At the LDA level, W2TcAlSi5 [P4/nmm] shows a TDDFT absorption depth at 30.4 nm of 29.0 nm, a TDDFT absorption depth at 58.4 nm of 14.3 nm, a reflectivity at 30.4 nm (TDDFT) of 0.20 % and a reflectivity at 58.4 nm (TDDFT) of 41.2 %.

At the LDA level, tetragonal S4 Si1 [I41/amd] shows a TDDFT absorption depth at 30.4 nm of 353.0 nm, a TDDFT absorption depth at 58.4 nm of 17.2 nm, a reflectivity at 30.4 nm (TDDFT) of 0.20 %, a reflectivity at 58.4 nm (TDDFT) of 9.3 % and an optical penetration depth at 30.4 nm divided by that at 58.4 nm of 20.5.

At the LDA level, trigonal Cl6 Li2 V1 [P-31m] shows a TDDFT absorption depth at 30.4 nm of 139.0 nm, a TDDFT absorption depth at 58.4 nm of 9.3 nm, a reflectivity at 30.4 nm (TDDFT) of 0.25 %, a reflectivity at 58.4 nm (TDDFT) of 11.5 % and an optical penetration depth at 30.4 nm divided by that at 58.4 nm of 15.0.

At the LDA level, orthorhombic P2 Si1 [Pnnm] shows a TDDFT absorption depth at 30.4 nm of 236.0 nm, a TDDFT absorption depth at 58.4 nm of 27.5 nm, a reflectivity at 30.4 nm (TDDFT) of 0.35 %, a reflectivity at 58.4 nm (TDDFT) of 18.7 % and an optical penetration depth at 30.4 nm divided by that at 58.4 nm of 8.6.